Calculated properties

[hybrid DFT (HSE06)] tetragonal WCoGe2Si2 (P4/mmm), neutral germanium vacancy, 24-site supercell: N(E) within ~0.4 eV of E_F = 0.186 states/eV per atom
[DFT (r2SCAN)] monoclinic FeCoPd2Ni5 (Cm): N(E) within ~0.4 eV of E_F = 0.856 states/eV per atom, near-E_F spin polarization = -69.36 %, Hill-averaged shear modulus G_H = 80.12 GPa, E_VRH = 212.1 GPa, maximum atom-resolved spin moment = 3.235 μ_B, excess enthalpy over a mechanical mixture of C2/m Co2Pd2Ni5 and C2/m Fe2Pd2Ni5 = -3.751 meV atom⁻¹
[DFT (PBEsol)] Pt9Sn2Bi (P4/mmm), neutral Pt vacancy (site 3 of 4), 24-atom cell: N(E) within ~0.4 eV of E_F = 0.481 states/eV per atom
[optB88-vdW] monoclinic TiZr2TaSe8 (C2/m): N(E) within ~0.4 eV of E_F = 0.387 states/eV per atom
[optB88-vdW] tetragonal ZrTa2Si2 (P4/mbm): N(E) within ~0.4 eV of E_F = 0.347 states/eV per atom
[GFN1-xTB (tight binding)] monoclinic NbW3SSe7 (Pm), neutral tungsten vacancy (site 1 of 3), 24-site supercell (remark: doubtful: the cell, or its vacuum, may be too small for this result): N(E) within ~0.4 eV of E_F = 0.333 states/eV per atom
[DFT (r2SCAN)] hexagonal La2PdAgGe2 (P-6m2): N(E) within ~0.4 eV of E_F = 0.609 states/eV per atom
[EV93] orthorhombic Y6Rh5Pd (Cmmm): N(E) within ~0.4 eV of E_F = 0.511 states/eV per atom
[DFT (PBEsol)] tetragonal CuGaAl (P4/nmm): N(E) within ~0.4 eV of E_F = 0.282 states/eV per atom
[DFT (r2SCAN)] trigonal Ta2TiSi2C5 (P3m1), nitrogen incorporated on the carbon sublattice (next to 4 Si), on 1 of 15 sublattice sites: N(E) within ~0.4 eV of E_F = 0.365 states/eV per atom
[r2SCAN+SOC] tetragonal Zr3Al2 (P4_2/mnm): N(E) within ~0.4 eV of E_F = 0.945 states/eV per atom
[DFT (PBEsol)] hexagonal CaCo6Sb4 (P-6m2): N(E) within ~0.4 eV of E_F = 0.823 states/eV per atom, near-E_F spin polarization = -5.92 %, maximum atom-resolved spin moment = 0.204 μ_B
[DFT (r2SCAN)] tetragonal Zr4AgZn (P4/mmm), neutral zinc antisite on the silver site, 24-site supercell: N(E) within ~0.4 eV of E_F = 0.773 states/eV per atom
[DFT (PBEsol)] tetragonal Zr4ZnGa (P4/mcc), neutral zirconium antisite on the zinc site, 24-site supercell (remark: doubtful: the average over energy may be far from the value at the Fermi level itself, and can even change the other way): N(E) within ~0.4 eV of E_F = 1.022 states/eV per atom
[hybrid DFT (HSE06)] rhombohedral YScSb2 (R-3m), tin incorporated on the antimony sublattice, on 1 of 14 sublattice sites: N(E) within ~0.4 eV of E_F = 0.155 states/eV per atom
[DFT (PBEsol)] orthorhombic ScZrGa4 (Imm2), tantalum incorporated on the scandium sublattice, 12.5% Ta substitution: N(E) within ~0.4 eV of E_F = 0.369 states/eV per atom
[rev-vdW-DF2] eta2-AlCu (C2/m): N(E) within ~0.4 eV of E_F = 0.210 states/eV per atom
[vdW-DF3-opt1] ScNi2Au (P4/mmm) (remark: doubtful): N(E) within ~0.4 eV of E_F = 0.387 states/eV per atom
[hybrid DFT (HSE06)] rhombohedral YZrPSe (R3m), neutral yttrium vacancy, 28-site supercell: N(E) within ~0.4 eV of E_F = 0.291 states/eV per atom
[MGGAC] triclinic Au7Sb3 (P-1), neutral gold vacancy (site 1 of 4), 30-site supercell: N(E) within ~0.4 eV of E_F = 0.364 states/eV per atom
[mBEEF] hcp aluminium, substitutional tin, on 1 of 48 sublattice sites: N(E) within ~0.4 eV of E_F = 0.432 states/eV per atom
[HSEsol] tetragonal ZrNbSi2As2 (P4mm), tungsten incorporated on the zirconium sublattice, on 1 of 4 sublattice sites: N(E) within ~0.4 eV of E_F = 0.213 states/eV per atom
[TM] tetragonal VFeIrRh (I-4m2) (remark: doubtful): N(E) within ~0.4 eV of E_F = 0.820 states/eV per atom, maximum atom-resolved spin moment = 2.475 μ_B
[HISS] trigonal CoSi4 (P3_121) (remark: doubtful: the average over energy may be far from the value at the Fermi level itself, and can even change the other way): N(E) within ~0.4 eV of E_F = 0.168 states/eV per atom
[PBEsol+SOC] spinel Mg2VO4, lithium incorporated on the vanadium sublattice, on 1 of 4 sublattice sites: N(E) within ~0.4 eV of E_F = 0.126 states/eV per atom, total magnetization of the cell = 0.000 μ_B, maximum atom-resolved spin moment = 0.000 μ_B
[DFT (PBEsol)] tetragonal NiCu3 (I4/mmm), palladium incorporated on the nickel sublattice, on 1 of 8 sublattice sites: N(E) within ~0.4 eV of E_F = 0.579 states/eV per atom
[DFT (r2SCAN)] tetragonal Sc3ZrSn2 (P-4m2), neutral zirconium vacancy, 24-site supercell (remark: doubtful: the average over energy may be far from the value at the Fermi level itself, and can even change the other way): N(E) within ~0.4 eV of E_F = 0.869 states/eV per atom
[optB88-vdW] LaYGeSe (R3m), neutral Se vacancy, 28-atom cell: N(E) within ~0.4 eV of E_F = 0.410 states/eV per atom
[r2SCAN+rVV10] monoclinic Ru3CoAgAl5 (Cm): N(E) within ~0.4 eV of E_F = 0.360 states/eV per atom, near-E_F spin polarization = -20.09 %, maximum atom-resolved spin moment = 2.066 μ_B
[hybrid DFT (HSE06)] trigonal ordered CaAuP0.5Sb0.5 (P3m1) (remark: doubtful): N(E) within ~0.4 eV of E_F = 0.138 states/eV per atom
[r2SCAN+rVV10+SOC] tetragonal Pt2AgS4 (I4_1/amd): N(E) within ~0.4 eV of E_F = 0.537 states/eV per atom
[SCAN+rVV10] orthorhombic GeSi6C (Amm2), bismuth incorporated on the germanium sublattice, on 1 of 4 sublattice sites: N(E) within ~0.4 eV of E_F = 0.116 states/eV per atom